First-principles data

Within ωB97X-D3(BJ), gaseous WOCl4(py)⁻ (doublet, anion of: tetrachlorooxo(pyridine)tungsten) is found to have a R_W–O of 1.676 angstrom, a centre-to-ligand W–Cl distance of 2.383 angstrom, a R_W–N of 2.508 angstrom, a smallest chlorine–tungsten–chlorine angle of 88 degrees, a largest ∠Cl–W–Cl of 160 degrees and an angle Cl-W-N of 80 degrees. the Σ5 (210)[001] symmetric tilt GB in CsCl-type RuAl with Cu on Ru sites (0.84 solutes per nm² of boundary) was studied in r2SCAN (remark: not checked against measurements; the solute's site lies off the boundary plane), where its segregation energy relative to the equivalent site in bulk RuAl (negative if bound), most stable site equals 0.05 eV. Within LDA, tetragonal P42/nmc HfO2 co-doped with Gd on 12.5% of cation sites and F on 6.25% of anion sites (0 GPa, Hf28Gd4O60F4 quasirandom supercell, single configuration) (remark: not checked against measurements; the tetragonal cell is distorted, and is tetragonal only on average) is found to have a mean electronic dielectric constant of 4.97. a single Ru adatom on monolayer MoSe2 was studied in HSE06+D3(BJ)//r2SCAN+rVV10 (remark: the same calculation in r2SCAN+rVV10 missed its lab check on metal adatoms), where its E_ads (vs. isolated atom, negative = bound) equals -2.383 eV. Within r2SCAN+rVV10, the etch step (*O)3Si(CH3) + Cl(g) → (*O)3Si(CH2•) + HCl(g) (Cl• taking H) on low-cristobalite SiO2(101) carrying 4.9 single silanol (≡Si–OH) sites per nm² (in-plane cell area of 1.63 nm²) (remark: this method missed its lab check on barriers; semilocal DFT tends to lower or remove radicals' barriers; the product is barely a minimum) is found to have a ΔE‡_rev (adsorbed products → TS) of 0.03 eV. The reaction Si-N + HCl → Si-Cl + H-N of one molecule with one Si-N bond in amorphous Si4O5N2 (at one 1.62 Å bond picked for a low transition state, with the attacked Si bonded to 4 N, and the leaving N to 2 Si at an angle of 142° to the bond, at the transition state) was studied in r2SCAN+rVV10 (remark: a learned potential made the glass; the attacked bond doesn't fully break), where its Bader effective charge of the Si being attacked equals 3.10 e, its Bader effective charge of the departing N atom equals -2.16 e, its Bader charge on the Cl atom of the molecule equals -0.53 e and its Bader charge of the transferred hydrogen equals 0.41 e. Within r2SCAN+rVV10, the reaction Ta-O + CH3OH → Ta-OCH3 + H-O of one molecule with one Ta-O bond in Ta2O5 glass (at the transition state for one representative 2.03 Å Ta–O bond, attacked Ta coordinated by 6 O, leaving O by 3 Ta at 130° and 135° to that bond) (remark: a learned potential made the glass; other bonds change too; the attacked bond doesn't fully break) is found to have a Bader effective charge of the Ta being attacked of 3.02 e, a Bader effective charge of the departing O atom of -1.27 e, a Bader charge on the O atom of the molecule of -1.22 e and a Bader charge of the transferred hydrogen of 0.64 e. A N_O center in anatase (TiO2) (N↑ − N↓ equivalent to 0 μB at q = +5 and 1 μB at q = +4) was studied in DD-r2SCAN (remark: it has rearranged away from the named sites; one charge is never the lowest (negative U); such values missed their lab check), where its ΔE_rel at q = +5, initial geometry q = +4 equals 1.54 eV, its Huang–Rhys S of the final charge state +5 after a vertical transition at the geometry of charge state +4 equals 35, its 1D effective phonon energy ħΩ, charge +5, +5/+4 CCD equals 39 meV, its ΔE_rel at q = +4, initial geometry q = +5 equals 1.51 eV, its Huang–Rhys S of the final charge state +4 after a vertical transition at the geometry of charge state +5 equals 33 and its 1D effective phonon energy ħΩ, charge +4, +5/+4 CCD equals 42 meV. Within RPBE//rev-vdW-DF2, the reaction Si3H8* → SiH3SiH2* + SiH3* on Si-terminated NiSi2(111) precovered with 8.7 Cl per nm² (1.15 nm² cell) (remark: the surface itself rearranges; no saddle, and the path may rise further; the reactant is unbound in this method, so this means little; the top lies below the separated reactants or products) is found to have a maximum energy along the proposed reaction path, relative to the adsorbed reactant of 2.72 eV. The Zr_Y-Al_Y associate in cubic Y2O3 (charge 0, spin 1/2, on the Y site with 6 O at a mean 2.28 Å and the Y site with 6 O at a mean 2.28 Å, about C1 symmetry, nucleus: Zr with 6 O at 2.01 to 2.23 Å, part of the defect, 6.01 Å from the atom with the most spin) was studied in PBEsol on HSE06 geometries (remark: not checked against measurements; the sign means little, as η is near 1), where its ⁹¹Zr quadrupole coupling constant C_Q equals 28.6 MHz. In at the Σ11 (113)[1-10] symmetric tilt grain boundary in bcc Mo (one segregated atom for every 0.99 nm² of boundary) was studied in r2SCAN (remark: not checked against measurements), where its free-surface segregation energy, ΔE_seg^FS, relative to substitutional solute in bulk Mo, for the lowest-energy site on either fracture surface (negative = segregation favored) equals -2.63 eV. Within RPBE at r2SCAN's lattice, the H_i-Ta_Hf associate in ferroelectric orthorhombic HfO2 (charge -1, C1 symmetry, local vibrational mode: the highest of 3, mainly a stretch of Ta-H) is found to have a mode frequency (harmonic) of 1648 cm-1.